DFT results

Compound	Space group	measured	Theory	Remark	ΔE_f [eV/atom]
OsK2O2Br2Cl2	Fmmm	-	HSE06	-	-1.25
Al2B4As3PSb2	Cm	-	PET-OMat-S (machine-learned potential)	-	0.08
Y2Se2S	P-1	-	WC	doubtful: it includes the strain energy of another functional's geometry	-1.98
ZnHgCdMg2Se5	Cm	-	LDA	-	-0.74
Al2In2N3As	Pmm2	-	LAK	doubtful: it includes the strain energy of another functional's geometry	-0.50
HgCs2Br	Cmcm	-	PBEsol	-	-1.04
MoWSSe3	P3m1	-	rVV10	-	-0.61
RhRuReGe	F-43m	-	PBEsol	-	0.31
LiY3La2S8	P1	-	r2SCAN+SOC	-	-2.34
Zr3O	R-3c	-	HSE06	-	-1.48
AlHf4SiC2	P-6m2	-	r²SCAN	-	-0.83
Na2Cu2ZrO4	C2/m	-	rev-vdW-DF2	doubtful: it includes the strain energy of another functional's geometry	-1.91
MgGeSb2	I-42d	-	PET-OMat-S (machine-learned potential)	-	-0.05
Sn3ZrS6Se2	C2/m	-	rev-vdW-DF2	-	-0.66
Zr3N	R-3c	-	r²SCAN	-	-1.03
GaO	P63mc	-	PBEsol	-	-1.08
Li2NaRbS2	P4mm	-	r²SCAN	-	-1.38
GaAsO4	I41/amd	GaAsO4 (P3121): formation enthalpy -240.6 kcal/mol (298 K)	PBEsol	-	-1.35
AlFeH6	R-3	-	PET-OMat-S (machine-learned potential)	-	0.18
IrAsTe	Pmn21	-	rSCAN	-	-0.48
ScCu4Al	F-43m	-	SCAN+rVV10	-	-0.36
Hf3Si	Pm-3m	-	PBEsol	-	-0.34
LaIrAs2	R-3m	-	PET-MAD-S 1.6 (machine-learned potential)	-	-0.95
WYN3	P21/m	-	r²SCAN	-	-1.20
PdLaGe2Si	I4mm	-	MS2	doubtful: it includes the strain energy of another functional's geometry	-0.71
AlTi4Ge	I422	-	SCAN+rVV10	-	-0.45
PbMgSnS3	Imm2	-	AM05	-	-0.78
SrGeSb2O8	C2/m	-	r2SCAN+D3(BJ)-ATM	doubtful: it includes the strain energy of another functional's geometry	-1.77
TaNbS3Se	P3m1	-	rVV10	-	-1.05
SnRuMg2	P63/mmc	-	vdW-DF-cx	doubtful: it includes the strain energy of another functional's geometry	-0.16
HfCdZnO4	Amm2	-	r²SCAN	-	-2.31
VNb2WC4	Pmm2	-	r²SCAN	-	-0.19